scalar-relativistic CCSD(T) gives an isolated pair of neutral B and Ba atoms (lowest electronic state found, relative to the separate atoms) (remark: not checked against measurements) a V(r = 0.45 Å) of 821.4 eV, a V(r = 0.5 Å) of 618.1 eV, a V(r = 0.6 Å) of 360.6 eV, a V(r = 0.7 Å) of 222.0 eV, a V(r = 0.8 Å) of 144.2 eV and a V(r = 0.9 Å) of 96.58 eV.
scalar-relativistic MP2 predicts that the Al + Zr system (two neutral atoms in free space) (lowest state found, referenced to the free atoms) (remark: not checked against measurements) has a V(r = 0.25 Å) of 5998.1 eV, a V(r = 0.3 Å) of 3905.5 eV, a V(r = 0.35 Å) of 2680.9 eV, a V(r = 0.4 Å) of 1926.0 eV, a V(r = 0.45 Å) of 1423.2 eV and a V(r = 0.5 Å) of 1052.5 eV.
scalar-relativistic ωB97M-V predicts that a free pair of neutral platinum atoms (lowest state found, referenced to the free atoms) (remark: not checked against measurements; lacks spin-orbit coupling, which matters here) has a V(r = 2 Å) of -0.664 eV and a V(r = 2.2 Å) of -2.272 eV.
scalar-relativistic PBE0 predicts that the Nb + W system (two neutral atoms in free space) (lowest state found, referenced to the free atoms) (remark: not checked against measurements) has a V(r = 0.35 Å) of 10172.1 eV, a V(r = 0.4 Å) of 6975.8 eV, a V(r = 0.45 Å) of 4888.6 eV, a V(r = 0.5 Å) of 3442.6 eV, a V(r = 0.6 Å) of 1813.2 eV and a V(r = 0.7 Å) of 1031.9 eV.
scalar-relativistic LDA gives an isolated pair of neutral Cl and Ca atoms (lowest electronic state found, relative to the separate atoms) (remark: not checked against measurements) a V(r = 1.6 Å) of 4.703 eV, a V(r = 1.8 Å) of -1.019 eV and a V(r = 2 Å) of -3.693 eV.
scalar-relativistic r2SCAN gives the Cr + Pb system (two neutral atoms in free space) (lowest state found, referenced to the free atoms) (remark: not checked against measurements; lacks spin-orbit coupling, which matters here) a V(r = 1.6 Å) of 16.05 eV, a V(r = 1.8 Å) of 6.216 eV, a V(r = 2 Å) of 1.885 eV, a V(r = 2.2 Å) of 0.054 eV and a V(r = 2.4 Å) of -0.799 eV.
scalar-relativistic r2SCAN gives the Ca + Ge system (two neutral atoms in free space) (lowest state found, referenced to the free atoms) (remark: not checked against measurements) a V(r = 1.1 Å) of 68.97 eV, a V(r = 1.2 Å) of 45.17 eV, a V(r = 1.3 Å) of 29.67 eV, a V(r = 1.4 Å) of 19.59 eV, a V(r = 1.5 Å) of 13.00 eV and a V(r = 1.6 Å) of 8.620 eV.
scalar-relativistic LDA predicts that an isolated pair of neutral Fe and Hg atoms (lowest electronic state found, relative to the separate atoms) (remark: not checked against measurements) has a V(r = 1.4 Å) of 30.23 eV, a V(r = 1.5 Å) of 19.78 eV, a V(r = 1.6 Å) of 12.69 eV, a V(r = 1.8 Å) of 4.813 eV, a V(r = 2 Å) of 1.309 eV and a V(r = 2.2 Å) of -0.071 eV.
scalar-relativistic Hartree-Fock predicts that the W + Au system (two neutral atoms in free space) (lowest state found, referenced to the free atoms) (remark: not checked against measurements; lacks spin-orbit coupling, which matters here) has a V(r = 1.1 Å) of 195.8 eV, a V(r = 1.2 Å) of 124.1 eV, a V(r = 1.3 Å) of 80.05 eV, a V(r = 1.4 Å) of 52.57 eV, a V(r = 1.5 Å) of 35.04 eV and a V(r = 1.6 Å) of 23.45 eV.
scalar-relativistic Hartree-Fock predicts that the Si + Re system (two neutral atoms in free space) (lowest state found, referenced to the free atoms) (remark: not checked against measurements) has a V(r = 0.25 Å) of 9802.7 eV, a V(r = 0.3 Å) of 6243.7 eV, a V(r = 0.35 Å) of 4185.1 eV, a V(r = 0.4 Å) of 2914.5 eV, a V(r = 0.45 Å) of 2074.3 eV and a V(r = 0.5 Å) of 1495.7 eV.
scalar-relativistic PBE0 predicts that the Ni + Pt system (two neutral atoms in free space) (lowest state found, referenced to the free atoms) (remark: not checked against measurements) has a V(r = 0.8 Å) of 429.9 eV and a V(r = 0.9 Å) of 254.0 eV.
scalar-relativistic CCSD(T) gives an isolated pair of neutral Rb and Au atoms (lowest electronic state found, relative to the separate atoms) (remark: not checked against measurements) a V(r = 1.8 Å) of 7.133 eV, a V(r = 2 Å) of 2.139 eV, a V(r = 2.2 Å) of -0.334 eV and a V(r = 2.4 Å) of -1.615 eV.
scalar-relativistic r2SCAN predicts that an isolated pair of neutral Cu and Re atoms (lowest electronic state found, relative to the separate atoms) (remark: not checked against measurements) has a V(r = 0.35 Å) of 7672.4 eV, a V(r = 0.4 Å) of 5172.4 eV, a V(r = 0.45 Å) of 3614.8 eV, a V(r = 0.5 Å) of 2594.1 eV, a V(r = 0.6 Å) of 1380.4 eV and a V(r = 0.7 Å) of 745.2 eV.
scalar-relativistic r2SCAN gives an isolated pair of neutral Si and Ba atoms (lowest electronic state found, relative to the separate atoms) (remark: not checked against measurements) a V(r = 2 Å) of 1.239 eV, a V(r = 2.2 Å) of -0.510 eV and a V(r = 2.4 Å) of -1.459 eV.
scalar-relativistic CCSD(T) gives an isolated pair of neutral Na and Ti atoms (lowest electronic state found, relative to the separate atoms) (remark: not checked against measurements; less sure, as one determinant describes the pair poorly) a V(r = 1.8 Å) of 2.895 eV, a V(r = 2 Å) of 1.557 eV, a V(r = 2.2 Å) of 0.794 eV, a V(r = 2.4 Å) of 0.346 eV and a V(r = 2.6 Å) of 0.110 eV.
scalar-relativistic PBE0 predicts that an isolated pair of neutral Ne and Lu atoms (lowest electronic state found, relative to the separate atoms) (remark: not checked against measurements) has a V(r = 0.6 Å) of 563.1 eV, a V(r = 0.7 Å) of 317.6 eV, a V(r = 0.8 Å) of 187.5 eV, a V(r = 0.9 Å) of 116.7 eV, a V(r = 1 Å) of 75.11 eV and a V(r = 1.1 Å) of 49.24 eV.